| compound | case | theory | remark | result |
|---|---|---|---|---|
| amorphous 1:1:2 indium-gallium-zinc oxide | O atom (bonded to 2 In and 2 Zn; 3.20 Å from the defect) at an O vacancy holding one H (charge +1; as H on metal; the missing O was bonded to 2 In and 2 Zn; nearest metals In at 1.9 Å, Zn at 2.5 Å, In at 2.6 Å, Zn at 3.0 Å and Zn at 3.4 Å) | HSE06 on r2SCAN geometries | such values missed their lab check; a learned potential made the glass | quadrupole coupling C_Q of ¹⁷O -0.91 MHz |
| amorphous 1:3:2 indium-gallium-zinc oxide | O atom (bonded to 1 In and 2 Ga at 1.84 to 2.24 Å), defect-free, quenched sample 5 | r²SCAN | such values missed their lab check; a learned potential made the glass | quadrupole coupling C_Q of ¹⁷O 4.58 MHz; field-gradient asymmetry η 0.45 |
| amorphous Ga-Zn oxide (Ga:Zn = 2:1) | O atom (bonded to 2 Ga and 1 Zn; 3.60 Å from the defect) at interstitial H (charge -1; as a hydroxyl; nearest metals Ga at 2.5 Å, Ga at 2.5 Å, Zn at 2.9 Å, Ga at 3.0 Å and Ga at 3.2 Å) | r²SCAN | such values missed their lab check; a learned potential made the glass; metals trap two of the electrons, and in HSE06 such forms are almost never as stable as charge +1; includes a lasting rearrangement of the glass | quadrupole coupling C_Q of ¹⁷O 4.70 MHz; field-gradient asymmetry η 0.18 |
| amorphous 3:1:2 indium-gallium-zinc oxide | O atom (bonded to 1 In, 1 Ga and 2 Zn; 3.60 Å from the defect) at an O vacancy (charge 0; the missing O was bonded to 1 In, 2 Ga and 1 Zn; nearest metals In at 1.7 Å, Ga at 2.0 Å, Zn at 2.1 Å, Ga at 2.2 Å and In at 3.7 Å) | LAK on r2SCAN geometries | such values missed their lab check; a learned potential made the glass; it may ionize in a larger cell | quadrupole coupling C_Q of ¹⁷O -2.09 MHz |
| amorphous In-Ga oxide (In:Ga = 2:1) | O atom (bonded to 3 In and 1 Ga at 1.86 to 2.55 Å), defect-free, quenched sample 1 | HSE06 on r2SCAN geometries | such values missed their lab check; a learned potential made the glass | quadrupole coupling C_Q of ¹⁷O -3.35 MHz |
| amorphous 5:1:6 indium-gallium-zinc oxide | O atom (bonded to 2 In and 2 Zn at 2.02 to 2.20 Å), defect-free, quenched sample 4 | LAK on r2SCAN geometries | such values missed their lab check; a learned potential made the glass | quadrupole coupling C_Q of ¹⁷O -3.24 MHz |
| amorphous 4:2:3 indium-gallium-zinc oxide | O atom (bonded to 1 In, 1 Ga and 2 Zn; 3.86 Å from the defect) at interstitial H (charge -1; as a hydroxyl; nearest metals Zn at 2.3 Å, Ga at 2.3 Å, Zn at 2.6 Å, Zn at 2.7 Å and In at 2.7 Å) | LAK on r2SCAN geometries | such values missed their lab check; a learned potential made the glass; metals trap two of the electrons, and in HSE06 such forms are almost never as stable as charge +1 | quadrupole coupling C_Q of ¹⁷O 1.65 MHz |
| amorphous In-Ga-Zn oxide (In:Ga:Zn = 1:1:4) | O atom (bonded to 1 Ga and 3 Zn; 3.79 Å from the defect) at interstitial H (charge -1; as H on metal; nearest metals Zn at 1.7 Å, In at 1.9 Å, Zn at 2.5 Å, In at 2.9 Å and Zn at 3.2 Å) | HSE06 on r2SCAN geometries | such values missed their lab check; a learned potential made the glass; usually not the lowest form at this charge | quadrupole coupling C_Q of ¹⁷O 1.72 MHz |